First-principles data

SOGGA run on Lu2AsO2 (I4/mmm) finished: calculated band gap = 0.0 eV
DFT-LDA run on InGa3NSb3 (No. 156) (remark: doubtful: it includes the strain energy of another functional's geometry) finished: formation energy = 0.2 eV/atom
r2SCAN meta-GGA run on Zr3PtGa5 intermetallic (No. 189) finished: density of states within about 0.2 eV of the Fermi level = 0.535 states/eV per atom
MACE-MPA-0 (machine-learned potential) run on lanthanum silver gold oxide (La6AgAuO12) (No. 12), -4.5% biaxial strain in the (001) plane, other dimensions held finished: energy relative to the unstrained cell = 69.81 meV/atom, mean in-plane stress, positive in tension = -17.50 GPa
r2SCAN meta-GGA run on CsCd4Bi3 (P4/mmm), -1.2% uniaxial strain along [110] finished: lattice constant a = 4.833 Å, lattice constant c = 11.73 Å, density = 7.334 g/cm³, mean distance to the nearest neighbour = 3.115 Å, shortest distance from Cd to its first shell of neighbours = 2.963 Å, longest distance from Cd to its first shell of neighbours = 3.872 Å
DFT-LDA run on PdIn3Bi3 intermetallic (No. 107) (remark: doubtful: it includes the strain energy of another functional's geometry) finished: formation energy = -0.1 eV/atom
HSE06 hybrid DFT run on MgCdSe2 (Amm2) finished: lattice constant a = 4.433 Å, lattice constant b = 8.921 Å, lattice constant c = 11.80 Å, density = 4.196 g/cm³, mean distance to the nearest neighbour = 2.596 Å, shortest distance from Cd to its first shell of neighbours = 2.642 Å
HSE06 hybrid DFT run on sodium aluminum nickel oxide (Na2AlNiO4) (No. 10), at 4 GPa (remark: not the ground state) finished: calculated band gap = 1.4 eV
DFT (PBEsol) run on HfZrTi2Pd2 (I4/mmm), I4/mmm order with 100% unlike pairs finished: density of states within about 0.4 eV of the Fermi level = 0.761 states/eV per atom
r2SCAN meta-GGA run on palladium germanide (Pd7Ge) (No. 225), -1.2% biaxial strain in the (001) plane finished: volume = 15 Å³/atom
r2SCAN+rVV10 run on IrNi4 intermetallic (No. 139) finished: calculated band gap = 0.0 eV
r2SCAN meta-GGA run on GeSiO4 (P1) finished: volume = 18 Å³/atom
HSE06 hybrid DFT run on PoSe2 (No. 166), +1% uniaxial strain along [1-100] finished: calculated smallest direct gap = 0.791 eV
PET-OMat-S (machine-learned potential) run on wurtzite indium arsenide finished: formation energy = -0.2 eV/atom; vs experiment: InAs (F-43m): formation enthalpy = -58.6 kJ/mol (298 K)
rVV10 run on niobium vanadium sulfide (Nb3VS8) (No. 187) finished: net magnetic moment = 0.1 μB/atom
HSE06 hybrid DFT run on indium aluminum antimonide (In4Al3Sb7) (No. 160), -1.5% biaxial strain in the (0001) plane finished: strain normal to the (0001) plane = 0.823 %